a Si dangling bond (backed by two Ge and one O) near the interface of HfO2/SiO2 on Si0.75Ge0.25(001) strained to Si (0.4 Å into the Si0.75Ge0.25 from interface 4, the lower (001) face of Si0.75Ge0.25 against SiO2, total charge 0, reaction: Si-H + HF → Si-F + H2) was studied in r2SCAN+rVV10 + transition-state theory with a kT/h prefactor (remark: one path at one site in one model; the products have a lower arrangement; not checked against measurements), where its log10(k_rev/s⁻¹) with zero-point energy correction at 125 °C equals -18.4 and its log10(k_rev/s⁻¹) with zero-point energy correction at 400 °C equals -5.4.
A Si dangling bond (backed by three Si, a centre of the Pb family) near the interface of Si4O5N2 on a Si(001) substrate (0.9 Å into the Si from interface 1, total charge 0, reaction: Si• + HF → Si-F + H) was studied in HISS + transition-state theory with a kT/h prefactor (remark: one path at one site in one model; a route with other bond changes is lower; the released atom ends up bonded, not free; an end point may not be fully relaxed; more than one step, with one saddle converged; not checked against measurements), where its log10(k_rev/s⁻¹) with zero-point energy correction at 125 °C equals -4.5 and its log10(k_rev/s⁻¹) with zero-point energy correction at 400 °C equals 2.9.
a threefold-coordinated Ga with a dangling bond, bonded to two As and one O, near the interface of Al2O3 on the cation-terminated In0.5Ga0.5As(001) surface (0.5 Å into the In0.5Ga0.5As from interface 2, the lower cation-terminated (001) face of In0.5Ga0.5As against Al2O3, total charge 0, reaction: Ga• + HCl → Ga-Cl + H) was studied in HISS + transition-state theory with a kT/h prefactor (remark: one path at one site in one model; the dangling bond's spin starts on another atom; the released atom ends up bonded, not free; the products have a lower arrangement; not checked against measurements), where its log10(k_rev/s⁻¹) with zero-point energy correction at 125 °C equals -3.3 and its log10(k_rev/s⁻¹) with zero-point energy correction at 400 °C equals 3.6.
Within RPBE + transition-state theory with a kT/h prefactor, a Ge dangling bond (backed by two Si and one Ge) near the interface of SiO2 on relaxed Si0.75Ge0.25(001) (1.4 Å into the Si0.75Ge0.25 from interface 1, total charge 0, reaction: Ge• + H2 → Ge-H + H) (remark: one path at one site in one model; the released atom ends up bonded, not free; the same calculation in HSE06 missed its lab check) is found to have a log10(k_rev/s⁻¹) with zero-point energy correction at 125 °C of 3.3 and a log10(k_rev/s⁻¹) with zero-point energy correction at 400 °C of 7.5.
Within HISS + transition-state theory with a kT/h prefactor, a Ga dangling bond (backed by two As and one O) near the interface of Al2O3 on Ga-terminated GaAs(001) (0.5 Å into the GaAs from interface 2, the lower cation-terminated (001) face of GaAs against Al2O3, total charge +1, reaction: Ga-H + H in a bond of the channel → bare Ga + H2) (remark: one path at one site in one model; the bonds that change differ from those named; not checked against measurements) is found to have a log10(k_rev/s⁻¹) with zero-point energy correction at 125 °C of -2.2 and a log10(k_rev/s⁻¹) with zero-point energy correction at 400 °C of 4.2.
a near-interface Ga dangling bond backed by three N, Al2O3 on Al0.25Ga0.75N(0001) (0.9 Å into the Al0.25Ga0.75N from interface 1, the Ga face, (0001), of Al0.25Ga0.75N against Al2O3, total charge 0, reaction: Ga• + H2O → Ga-OH + H) was studied in r2SCAN+rVV10 + transition-state theory with a kT/h prefactor (remark: one path at one site in one model; the released atom ends up bonded, not free; not checked against measurements), where its log10(k_rev/s⁻¹) with zero-point energy correction at 125 °C equals 6.6 and its log10(k_rev/s⁻¹) with zero-point energy correction at 400 °C equals 9.4.
Within HSE06 + transition-state theory with a kT/h prefactor, a Si dangling bond (backed by two Si and one Ge, a model of the Pb1 centre) near the interface of SiO2 on Si0.5Ge0.5(001) pseudomorphic to Si (1.0 Å into the Si0.5Ge0.5 from interface 1, total charge +1, reaction: Si-H + H on an anion → bare Si + H2) (remark: one path at one site in one model; the products have a lower arrangement; this method missed its lab check) is found to have a log10(k_rev/s⁻¹) with zero-point energy correction at 125 °C of 10.2 and a log10(k_rev/s⁻¹) with zero-point energy correction at 400 °C of 11.6.
Within HISS + transition-state theory with a kT/h prefactor, an O vacancy near the interface of amorphous HfO2 on amorphous In3GaZn2O8 (1.2 Å into the amorphous In3GaZn2O8 from interface 1, total charge +1, reaction: H in the O vacancy → the vacancy + H on a nearby anion) (remark: one path at one site in one model; the products have a lower arrangement; not checked against measurements) is found to have a log10(k_rev/s⁻¹) with zero-point energy correction at 125 °C of 5.2 and a log10(k_rev/s⁻¹) with zero-point energy correction at 400 °C of 8.6.
Within HISS + transition-state theory with a kT/h prefactor, a normal Si-O bond near the amorphous SiO2/amorphous InGaZnO4 interface (model 2) (0.8 Å into the amorphous SiO2 from interface 2, total charge 0, reaction: Si-O + H2 → Si-H + H-O) (remark: one path at one site in one model; an end point may not be fully relaxed; more than one step, with one saddle converged; not checked against measurements) is found to have a log10(k_rev/s⁻¹) with zero-point energy correction at 125 °C of 9.7 and a log10(k_rev/s⁻¹) with zero-point energy correction at 400 °C of 11.2.
Within HISS + transition-state theory with a kT/h prefactor, an N dangling bond (backed by two Si) near the interface of Si3N4 on Si(001) (0.1 Å into the Si from interface 2, total charge +1, reaction: N-H → bare N + H in a nearby bond) (remark: one path at one site in one model; the products have a lower arrangement; not checked against measurements) is found to have a log10(k_rev/s⁻¹) with zero-point energy correction at 125 °C of 8.0 and a log10(k_rev/s⁻¹) with zero-point energy correction at 400 °C of 10.2.
Within HISS + transition-state theory with a kT/h prefactor, a regular O atom near the interface of amorphous Al2O3 on amorphous InGaZn4O7 (5.1 Å into the amorphous Al2O3 from interface 2, total charge +1, reaction: O-H → H on another O, sought towards the channel's middle) (remark: one path at one site in one model; the products have a lower arrangement; not checked against measurements) is found to have a log10(k_rev/s⁻¹) with zero-point energy correction at 125 °C of 5.5 and a log10(k_rev/s⁻¹) with zero-point energy correction at 400 °C of 8.8.
Within RPBE + transition-state theory with a kT/h prefactor, a regular Si-O bond near the interface of SiO2 on Si(001) (0.7 Å into the amorphous SiO2 from interface 1, total charge 0, reaction: among the atoms of Si-O + H2O, a step that breaks O-H and forms Si-O and O-H) (remark: one path at one site in one model; a more direct path may be much lower; not checked against measurements) is found to have a log10(k_rev/s⁻¹) with zero-point energy correction at 125 °C of 9.1 and a log10(k_rev/s⁻¹) with zero-point energy correction at 400 °C of 10.9.
a regular Ge-O bond near the interface of GeO2 on Ge(001) (1.4 Å into the amorphous GeO2 from interface 1, total charge 0, reaction: Ge-O + HF → Ge-F + H-O) was studied in HISS + transition-state theory with a kT/h prefactor (remark: one path at one site in one model; may include a change elsewhere in the stack; not checked against measurements), where its log10(k_rev/s⁻¹) with zero-point energy correction at 125 °C equals 4.0 and its log10(k_rev/s⁻¹) with zero-point energy correction at 400 °C equals 7.9.
host-network oxygen near the interface of a-InGa3Zn2O8 covered by a-HfO2 (1.0 Å into the amorphous HfO2 from interface 1, total charge +1, reaction: O-H → H on another O, sought towards the channel's middle) was studied in HISS + transition-state theory with a kT/h prefactor (remark: one path at one site in one model; not checked against measurements), where its log10(k_rev/s⁻¹) with zero-point energy correction at 125 °C equals 9.3 and its log10(k_rev/s⁻¹) with zero-point energy correction at 400 °C equals 11.0.
Within r2SCAN+rVV10 + transition-state theory with a kT/h prefactor, an O vacancy near the interface of amorphous Al2O3 on bixbyite In2O3(001) (7.2 Å into the bixbyite In2O3 from interface 2, total charge 0, reaction: the O vacancy + H2 → 2 H on its cations) (remark: one path at one site in one model; an end point may not be fully relaxed; not checked against measurements) is found to have a log10(k_rev/s⁻¹) with zero-point energy correction at 125 °C of -2.0 and a log10(k_rev/s⁻¹) with zero-point energy correction at 400 °C of 4.3.
a N3≡Si• dangling bond near the Si3N4/GaN polar-face interfaces (5.1 Å into the amorphous Si3N4 from interface 2, the N face, (000-1), of GaN against Si3N4, total charge 0, reaction: Si• + HF → Si-F + H) was studied in RPBE + transition-state theory with a kT/h prefactor (remark: one path at one site in one model; a higher saddle may be missing; more than one step, with one saddle converged; not checked against measurements), where its log10(k_rev/s⁻¹) with zero-point energy correction at 125 °C equals 8.6 and its log10(k_rev/s⁻¹) with zero-point energy correction at 400 °C equals 10.6.
Within HISS + transition-state theory with a kT/h prefactor, a Si dangling bond (backed by three Si) near the interface of HfO2 on Si(001) (0.6 Å into the Si from interface 1, the upper (001) face of Si against HfO2, total charge +1, reaction: among the atoms of Si-H + H on an anion, a step that breaks Si-H and O-H and forms Si-H and O-H) (remark: one path at one site in one model; a more direct path may be much lower; the end differs between HSE06 and r2SCAN; the same calculation in HSE06 missed its lab check) is found to have a log10(k_rev/s⁻¹) with zero-point energy correction at 125 °C of -6.4 and a log10(k_rev/s⁻¹) with zero-point energy correction at 400 °C of 1.7.
a regular O atom near the interface of amorphous HfO2 on amorphous InGaZn4O7 (6.6 Å into the amorphous InGaZn4O7 from interface 2, total charge +1, reaction: O-H → H on another O, sought towards the channel's middle) was studied in r2SCAN + transition-state theory with a kT/h prefactor (remark: one path at one site in one model; not checked against measurements), where its log10(k_rev/s⁻¹) with zero-point energy correction at 125 °C equals 9.5 and its log10(k_rev/s⁻¹) with zero-point energy correction at 400 °C equals 11.1.
Within r2SCAN + transition-state theory with a kT/h prefactor, an N vacancy near the interface of Al2O3 on GaN(0001) (6.2 Å into the GaN from interface 2, the N face, (000-1), of GaN against Al2O3, total charge +2, reaction: H in the N vacancy → the vacancy + H on a nearby anion) (remark: one path at one site in one model; the products have a lower arrangement; not checked against measurements) is found to have a log10(k_rev/s⁻¹) with zero-point energy correction at 125 °C of 3.8 and a log10(k_rev/s⁻¹) with zero-point energy correction at 400 °C of 7.7.
near-interface trivalent germanium (two Ge back bonds, one O back bond), SiO2 on Ge(001) (0.6 Å into the Ge from interface 1, total charge 0, reaction: Ge• + H2O → Ge-OH + H) was studied in HSE06 + transition-state theory with a kT/h prefactor (remark: one path at one site in one model; the bonds that change differ from those named; the released atom ends up bonded, not free; an end point may not be fully relaxed; not checked against measurements), where its log10(k_rev/s⁻¹) with zero-point energy correction at 125 °C equals 10.6 and its log10(k_rev/s⁻¹) with zero-point energy correction at 400 °C equals 11.8.
V_O defect in the interface region of a-Y2O3 on a-SiO2 (0.7 Å into the amorphous Y2O3 from interface 1, total charge +1, reaction: H in the O vacancy → the vacancy + H on a nearby anion) was studied in r2SCAN + transition-state theory with a kT/h prefactor (remark: one path at one site in one model; the products have a lower arrangement; not checked against measurements), where its log10(k_rev/s⁻¹) with zero-point energy correction at 125 °C equals 4.4 and its log10(k_rev/s⁻¹) with zero-point energy correction at 400 °C equals 8.1.
Within r2SCAN + transition-state theory with a kT/h prefactor, a Si dangling bond (backed by two N and one O) near the interface of Si2N2O on Si(001) (3.4 Å into the amorphous Si2N2O from interface 2, total charge 0, reaction: Si• + H2O → Si-OH + H) (remark: one path at one site in one model; the bonds that change differ from those named; the released atom ends up bonded, not free; not checked against measurements) is found to have a log10(k_rev/s⁻¹) with zero-point energy correction at 125 °C of -8.7 and a log10(k_rev/s⁻¹) with zero-point energy correction at 400 °C of 0.4.
an O vacancy near the interface of amorphous Al2O3 on amorphous InGa3Zn2O8 (1.3 Å into the amorphous Al2O3 from interface 2, total charge +2, reaction: H in the O vacancy + H on a nearby anion → the vacancy + H2) was studied in r2SCAN + transition-state theory with a kT/h prefactor (remark: one path at one site in one model; not checked against measurements), where its log10(k_rev/s⁻¹) with zero-point energy correction at 125 °C equals 7.5 and its log10(k_rev/s⁻¹) with zero-point energy correction at 400 °C equals 9.9.
trivalent Si center back-bonded to two Si atoms and one O atom near the interface of Si(001)/SiO2/HfO2 (0.5 Å into the Si from interface 4, the lower (001) face of Si against SiO2, total charge 0, reaction: Si-H + H2O → Si-OH + H2) was studied in RPBE + transition-state theory with a kT/h prefactor (remark: one path at one site in one model; more than one step, with one saddle converged; the products have a lower arrangement; not checked against measurements), where its log10(k_rev/s⁻¹) with zero-point energy correction at 125 °C equals -3.6 and its log10(k_rev/s⁻¹) with zero-point energy correction at 400 °C equals 3.4.